First-principles data

Formula  Symmetry  Case  Theory  Remark  ⟨d(N–Zn)⟩ (defect N, 4 neighbors, 64-site cell, 1 k-point) [angstrom]
zinc-blende ZnSe  F-43m, cubic  V_Se–N_Se pair, defect charge +1, Cs point symmetry  HSE06 at r2SCAN's lattice  the structure may be metastable in r2SCAN  1.957